Simulation summary

crystal; case; theory; remark; result
(La,Ga):Hf₀.₅Zr₀.₅O₂, tetragonal P42/nmc, 3.12% La plus 3.12% Ga cation-site substitution with compensating vacancies on 1.56% of O sites; unstressed, disorder represented by a single Hf₁₅Zr₁₅LaGaO₆₃ quasirandom cell; HSE06 on r2SCAN+rVV10 geometries; not checked against measurements; "energy of the highest filled state with respect to the polar Pca2_1 phase's, with the anions as the alignment reference -0.03 eV; conduction band edge relative to that of the polar Pca21 phase, with levels aligned at the anions 0.59 eV"
gaseous La(iPrCp)3; name: tris(isopropylcyclopentadienyl)lanthanum; ωB97M-V without VV10//ωB97X-D3(BJ); not checked against measurements; rotationally averaged electronic polarisability in the static limit 45.3 Å³
the reaction Ta(C2H5)(CH3)3Cl* + H* → Ta(CH3)3Cl* + C2H6* on Al-terminated Al3Ta(110); -; harmonic transition-state theory on RPBE//rev-vdW-DF2; only an estimate, as no saddle converged; log10 k_b (s⁻¹ per site, unit coverages) at 300 °C -10.2
Cl at the Σ5 (210)[001] symmetric tilt grain boundary in bcc Mo; 1.13 solute atoms per nm²; PBEsol; the same calculation in r2SCAN missed its lab check; E_seg at the most stable site (reference: most stable site in bulk Mo, negative = bound) -2.35 eV
amorphous In-Ga-Zn-O (In:Ga:Zn = 2:2:1); O atom (bonded to 4 In at 2.18 to 2.27 Å), quenched structure 8, no defects; r2SCAN with semicore states; "such values missed their lab check; a learned potential made the glass"; ¹⁷O C_Q -1.10 MHz
strained H/GaN(0001) (ε_∥ = +1.5%, H-covered away from the active site); "reaction NH3(g) + CH3* → NH2* + CH4(g) (exchange with a surface group; the molecule's H atom bonds to the surface group's C atom, and the rest of the molecule stays on the surface) at a surface Ga atom, θ_H = 0.75 ML, neighbouring Ga site occupied by H, cell area 1.08 nm²"; ωB97M-V//r2SCAN+rVV10; not checked against measurements; "activation energy from the adsorbed state 1.68 eV; saddle-point energy relative to the separated reactants -0.27 eV; backward barrier from the adsorbed products 0.40 eV"
clean W(110) surface versus an a-SiO₂ surface with 4.1 OH groups per nm²; "initial uptake of HfCl4 after the inhibitor 1,2,4-triazole (100 Pa; a full layer wherever it stays), precursor pressure at the surface 10 Pa"; transition-state theory on optB88-vdW//r2SCAN+rVV10 (no better than guessing on published processes); "r2SCAN+rVV10 missed its lab check on sticking probabilities; first steps on ideal surfaces, not a film's selectivity; one patch of a glass that a learned potential made; the slab has a lower form; this approach missed its lab check on selectivity; uptake on W(110) may be too high"; "lg of the substrate-to-substrate uptake rate ratio, W(110) divided by SiO₂, T = 150 °C 0.0; lg of the substrate-to-substrate uptake rate ratio, W(110) divided by SiO₂, T = 250 °C -0.1"
CH₃C(CH)(CH₃)N* → CH₃C(CH)CH₃* + N* on the Si-terminated (10-11) surface of hexagonal MoSi₂; -; optB88-vdW//rev-vdW-DF2; not checked against measurements; reaction energy with each species adsorbed separately 0.35 eV
decomposition of adsorbed CHCHCH to adsorbed C₂H₂ and CH over Ni/Si-terminated NiSi(111) with 13.0 preadsorbed silicon atoms per square nanometer; 1.16 nm² surface supercell; r2SCAN+rVV10//rev-vdW-DF2; the same calculation in rev-vdW-DF2 missed its lab check on clean surfaces' barriers; "transition-state energy relative to the adsorbed reactant 1.83 eV; reverse barrier referenced to the products adsorbed separately 1.71 eV; change in transition-state energy from the clean surface, with both energies relative to the gas 0.70 eV"
CH₃C(C)OH/Ir(111); -; optB88-vdW//rev-vdW-DF2; the same calculation in rev-vdW-DF2 missed its lab check; E_form (ref. CH₄(g), H₂O(g), H₂(g)) 2.17 eV
adsorbate-free TiN(100) versus a-Si₃N₄ with coverages of 4.3 NH₂ nm⁻² and 4.3 NH nm⁻²; "initial uptake of bis(ethylcyclopentadienyl)ruthenium after the inhibitor pivalic acid (100 Pa; a layer with a one-molecule gap in each cell wherever it stays), precursor pressure at the surface 10 Pa"; transition-state theory on optB88-vdW//r2SCAN+rVV10 (no better than guessing on published processes); "r2SCAN+rVV10 missed its lab check on sticking probabilities; first steps on ideal surfaces, not a film's selectivity; one patch of a glass that a learned potential made; the slab has a lower form; this approach missed its lab check on selectivity; uptake on Si3N4 may be too high; uptake on TiN(100) may be too low"; "log10 of the uptake rate on TiN(100) over that on Si₃N₄ at 150 °C -43.3; log10 of the uptake rate on TiN(100) over that on Si₃N₄ at 250 °C -34.9; log10 of the uptake rate on TiN(100) over that on Si₃N₄ at 350 °C -29.2"
isolated system of one neutral calcium atom and one neutral copper atom; Φ = V/V_C, with V_C the bare-nucleus Coulomb repulsion, lowest electronic state found; scalar-relativistic r2SCAN; not checked against measurements; "screening function at an interatomic distance of 0.2 Å 0.258; screening function at an interatomic distance of 0.25 Å 0.198; screening function at an interatomic distance of 0.3 Å 0.152; screening function at an interatomic distance of 0.35 Å 0.120; screening function at an interatomic distance of 0.4 Å 0.0969; screening function at an interatomic distance of 0.45 Å 0.0798"
thermal ALD of Al3Sc on Al/Sc-terminated Al3Sc(111) from Sc(MeCp)3, then AlH(CH3)2; doses: 10 Pa for 2 s then 100 Pa for 10 s, with 5 s purges; a mean-field microkinetic model on rev-vdW-DF2 (worse than guessing on published processes); "this model missed its lab check; growth from the precursor alone may be false; the precursor already loosens a ligand as it lands; the model has no sink for the precursor's carbon, so any that stays limits growth; the cycles deposit an excess of the co-reactant's metal, with solid C favoured; the co-reactant alone keeps depositing its own metal"; "net Al deposition per ALD cycle at 200 °C 670 atoms/nm²; net Sc deposition per ALD cycle at 200 °C 0.00 atoms/nm²; net Al deposition per ALD cycle at 300 °C 63000 atoms/nm²; net Sc deposition per ALD cycle at 300 °C 0.00 atoms/nm²; net Al deposition per ALD cycle at 400 °C 510000 atoms/nm²; net Sc deposition per ALD cycle at 400 °C 0.0079 atoms/nm²"
bare W(110); "reaction Mo(C6H6)2 → C12H11Mo* + H* (by C-H scission) at a full inhibitor layer of (dimethylamino)trimethylsilane (bound by SiMe3(NMe2) → SiC5H14N* + ½ H2; 2.0 per nm²), 1.48 nm² cell"; rev-vdW-DF2//r2SCAN+rVV10; "not checked against measurements; the inhibitors move aside, over an unknown barrier"; activation barrier from the adsorbed state 1.78 eV
amorphous HfO₂ at zero adsorbate coverage; reaction Hf(tfac)3* + Htfac(g) → Hf(tfac)4* + H* (on O) (tfac = trifluoroacetylacetonate) at a top Hf atom (originally bonded to 5 O), surface unit cell of 1.19 nm²; ωB97M-V//r2SCAN+rVV10; "not checked against measurements; a state may be metastable; crowded by its periodic images; one patch of a glass that a learned potential made"; ΔE_rxn for the ligand-uptake step -0.78 eV
pristine ruthenium (0001) substrate; N atom (bonded to 2 H and C, and to Ru of the surface) of intact adsorbed MeNH2, surface coverage 0.99 nm⁻²; RPBE ΔSCF on r2SCAN+rVV10 geometries; not checked against measurements; core-level N 1s binding-energy shift (relative to N bonded to 2 H and C in gaseous MeNH2, after adding the adsorbate-free surface's work function) -0.38 eV